First-principles data

According to r2SCAN ΔSCF, a Ga atom (neighbours O at 1.78, 1.85, 1.86 and 2.10 Å; nearest metal Zn at 2.91 Å; 2.61 Å from the defect) at an O vacancy (charge +2; the missing O was bonded to 1 In, 1 Ga and 1 Zn; nearest metals In at 2.1 Å, Zn at 2.3 Å, Ga at 2.6 Å, Ga at 3.7 Å and Ga at 3.9 Å) in amorphous In-Ga-Zn-O (In:Ga:Zn = 1:2:1) (remark: not checked against measurements; a learned potential made the glass; without the cell's charged background, about 0.2 eV higher per unit of positive charge) has a Ga 2p chemical shift in binding energy, referenced to the average of all Ga sites in the defect-free film of 0.43 eV.

At the PBEsol + non-self-consistent spin-orbit coupling on rescaled r2SCAN geometries level, a free-standing (112) slab, 0.68 nm thick, of niobium monoarsenide (space group I4₁md) (6 atomic planes, different top and bottom terminations (top: Nb), ordered array of 3.2 O adatoms per nm² on the upper surface) (remark: functionals differ widely on its moments) shows a Fermi-level DOS normalized per conductor atom of 0.744 states/(eV atom).

At the HISS level, a Ge–F defect pair (Ge_Si–Fᵢ) in elemental silicon (net magnetization 1 μB (q = 0), 0 μB (q = -1), metastable geometry for q = -1) (remark: one charge is never the lowest (negative U); it has rearranged away from the named sites; the pair isn't bound at some charges; one charge would lose its carrier to a band; this method missed its lab check) shows a (-1/0) charge transition level above the VBM of 1.50 eV and a (-1/0) charge transition level below the CBM of -0.08 eV.

According to PBEsol on r2SCAN geometries, an interstitial Sb atom in tungsten semicarbide (space group P3̄1m) (remark: not checked against measurements; a lower, disordered structure isn't counted) has an E_sol(Sb) vs. bulk Sb of 8.22 eV.

At the harmonic transition-state theory on r2SCAN+rVV10//rev-vdW-DF2 level, the reaction TiI4* → TiI3* + I* on Al-terminated γ-TiAl(110) precovered with 3.7 CH3CH(CH2)CH3 per nm² (slab cell with a surface area of 1.37 nm²) (remark: the same calculation in rev-vdW-DF2 missed its lab check on clean surfaces' barriers; the surface itself rearranges; the energy of spin polarization is rev-vdW-DF2's; an adsorbed state may be short-lived; the layer rearranges into a higher form than its reference, and a lower one may exist; may include a further rebuilding of the surface; the slab's lower magnetic state isn't used; may be too fast, as any rise to the separated fragments isn't counted; DFT didn't follow the whole path) shows a decadic logarithm of the forward rate coefficient in s⁻¹ at 200 °C of -1.7, a decadic logarithm of the forward rate coefficient in s⁻¹ at 300 °C of 0.6 and a decadic logarithm of the forward rate coefficient in s⁻¹ at 400 °C of 2.2.

At the HSE06 ΔSCF level, an Al atom (bonded to 4 O at 1.87 to 2.08 Å; 1.7 Å from the defect's centre; 5.1 Å into the amorphous Al2O3 from the interface) at an O vacancy (charge 0; 3.5 Å into the amorphous Al2O3 from the interface) in a stack of Ge(001)–Al₂O₃ interface (remark: atoms' shifts narrowly missed their lab check; one small model of the interface; the frozen core made Al's shifts 12% off in test molecules) shows an Al 2p core-electron binding energy shift (ΔCEBE), zeroed at the interior average of the amorphous Al₂O₃ film without the defect of -0.20 eV.

According to PBEsol on r2SCAN+rVV10 geometries, a zero-bias junction of w-Al₀.₆₇Sc₀.₃₃N(0001) with Ti-terminated TiN(111) on both sides (8 cation planes, ordered alloy, zigzag minority-cation chains, rock-salt TiN matched to film, abrupt, single domain, Ru-for-metal swap in the first electrode plane at the top interface, polarized toward the top interface) (remark: the same calculation in HSE06 missed its lab check; the electrode is strained by up to 5.6%) has an n-type SBH (polarization away from the interface) of 0.48 eV, an electron SBH at the interface on the head side of the polarization vector of 1.48 eV, a φBp at the interface where P points from the electrode into the film of 2.38 eV and a hole barrier Φh at the interface with positive bound polarization charge of 1.38 eV.

At the DFT-r2SCAN level, an O atom (bonded to 1 In and 2 Ga; 2.97 Å from the defect) at an O vacancy with one H 2.5 Å away (charge -1; as H on metal; the missing O was bonded to 2 Ga and 1 Zn; the metals nearest to the vacant site are Ga at 1.4 Å, Zn at 1.6 Å, Ga at 2.9 Å, Ga at 3.4 Å and Zn at 3.4 Å) in amorphous In-Ga-Zn-O (In:Ga:Zn = 2:3:1) (remark: not checked against measurements; a learned potential made the glass; metals trap two of the electrons, and in HSE06 such forms are almost never as stable as charge +1; without the cell's charged background, about 0.2 eV higher per unit of positive charge; with the core hole its sign may differ) shows an initial-state contribution to the O 1s binding energy shift from the average over O atoms in the defect-free film of -0.61 eV and an initial-state oxygen 1s core-electron binding energy minus that of the same atom without the defect of -0.39 eV.

According to DFT-HSE06, a La–Ti defect pair (La_Zr–Ti_Zr) in monoclinic zirconium oxide (charge -2, spin 1/2, about C1 symmetry, nucleus: Zr with 7 O at 2.06 to 2.23 Å, 3.27 Å from the atom with the most spin) has a N↑ − N↓ in the atom's Voronoi cell of 0.000 electrons.

At the HISS level, O-on-N substitution near the Si₃N₄/polar GaN interfaces (at a depth of 6.0 Å in GaN, measured from interface 2 between its N face (0001̄) and Si₃N₄) (remark: one site in one model; shallow levels aren't counted) shows an equilibrium defect charge state across the full band gap of GaN of 1 e.

At the r2SCAN+rVV10 level, the reaction Hf-O + HBr → Hf-Br + H-O of one molecule with one Hf-O bond in amorphous phase of HfSiO₄ (at one representative 2.11 Å Hf–O bond, attacked Hf coordinated by 6 O, leaving O by 1 Si and 2 Hf at 92° and 135° to that bond) (remark: not checked against measurements; a learned potential made the glass; the search is unsure in glasses with a metal) shows a relative energy ΔE of the reactant complex (free gas + empty glass = 0) of 1.47 eV.

According to rev-vdW-DF2, subsurface N migration toward the (100) surface of Ir (θ_N = 1.7 nm⁻², IS: lowest subsurface minimum at depth ≤ 2.15 Å, FS: lowest on-surface minimum) (remark: not checked against measurements; the real surface reconstructs, unlike this one; not the effective barrier, as the route passes a lower minimum that would trap the atom) has a transition-state energy relative to the initial state, excluding zero-point energy of 0.31 eV.